r2SCAN predicts that AuPdLaGe2 [P4/nmm] has a bulk modulus K of 111 GPa.